Calculated properties

triclinic C6H8AgBF4N4 in P-1; r2SCAN+rVV10; effective mass of electrons 2.40 m_e
tetragonal Hf3Ni4Bi2Sb2 in I-42m; r2SCAN; effective mass of electrons 0.72 m_e
monoclinic Rb2KGaBr4 in P2/m; r2SCAN+rVV10; effective mass of electrons 0.68 m_e
triclinic Mn6TiO12 in P-1; r2SCAN+U; effective mass of electrons 2.10 m_e
orthorhombic (NH4)2BeF4 in Pnma; r2SCAN+rVV10; effective mass of electrons 0.57 m_e
tetragonal Cs2CdSnSe4 in I-42m; r2SCAN+rVV10; effective mass of electrons 0.41 m_e
C9H11ClN6O2 in P21; r2SCAN+rVV10; effective mass of electrons 4.50 m_e
trigonal Sr2PoBr2 in P-3m1; r2SCAN+rVV10; effective mass of electrons 0.37 m_e
orthorhombic TaWO4 in Cmmm; r2SCAN+U; effective mass of electrons 0.84 m_e
RbGa3(SeO3)2F6 in P63mc; r2SCAN; effective mass of electrons 4.50 m_e
monoclinic C10H10Cl4OTi2 in P2_1/c; r2SCAN+rVV10; effective mass of electrons 11.00 m_e
Sr4ZrN4 in P-1; r2SCAN; effective mass of electrons 0.41 m_e